Calculated properties

TiSi2 (space group Cmcm), free-standing wire, 1.04 nm across and running along [100],, 21-atom Ti7Si14 repeat unit by r²SCAN -> mean change in bond length on relaxing from the ideal cut -0.9 %, largest distance between nuclei across the wire 9.8 Å
AlOs (space group Pm-3m), free-standing wire, 0.96 nm across and running along [100],, 16-atom Al8Os8 repeat unit by r²SCAN (remark: partly reconstructed from the ideal cut) -> mean change in bond length on relaxing from the ideal cut 1.4 %, largest distance between nuclei across the wire 8.3 Å